Simulation summary

gas-phase formation of Ta(SiH3)Br4 and HBr from TaBr5 and SiH4 by silylation by ωB97X-D3(BJ) => r_Ta–Si (new bond in product 1) 2.60 Å, Mayer bond index for the Ta-Si bond formed in the first product 0.97, Hirshfeld partial charge on the Ta atom of the first product 0.41 e, distance between the newly bonded H and Br atoms in the second product 1.42 Å, second-product Mayer bond order for the newly created H–Br bond 0.99
thermal ABC-type ALD of RhAl (A = RhF6, B = Al(CH3)2Cl, C = H2) on Al/Rh-terminated RhAl(110), doses: 10 Pa for 2 s then 100 Pa for 10 s then 100 Pa for 10 s, with 5 s purges by a mean-field microkinetic model on rev-vdW-DF2 (worse than guessing on published processes) (remark: this model missed its lab check; saturation is unsure, as dense layers rebuild the surface; by-products leave only because the model's crowding weakens their binding; self-limited growth, off the film's composition; the amount may depend on the film's assumed reach; the cycles swing, perhaps falsely, and their mean is taken) => net Al atom uptake per ALD cycle at 300 °C 1.1 atoms/nm², net Rh atom uptake per ALD cycle at 300 °C 2.5 atoms/nm²
the aqueous cleavage of the Si-N bond of SiF2-NH in the ring SiF2NH(SiH2NH)2 (a cluster model of silicon nitride) by acid hydrolysis with H3O⁺, 3 further explicit waters, etchant at 1 mol/L, an alternative to the lowest path found, associative path by LC-ωPBE-D3(BJ)/SMD//B3LYP-D4 (remark: this method missed its lab check; rough, as a constrained structure stands in for a saddle; ωB97M-V's Si-N barriers are far below those from measured etch rates) => Gibbs energy of activation at 25 °C taken as the largest increase from the reactants or any preceding minimum 60.3 kJ/mol
Al(N(CH3)2)Br2(ads) on Al3Ti(110) with outermost Al layer by detailed balance with unit sticking on rev-vdW-DF2 (remark: this method missed its lab check on binding energies) => log10 of the rate constant for desorption in s⁻¹ at 200 °C -8.2, log10 of the rate constant for desorption in s⁻¹ at 300 °C -3.6, log10 of the rate constant for desorption in s⁻¹ at 400 °C -0.4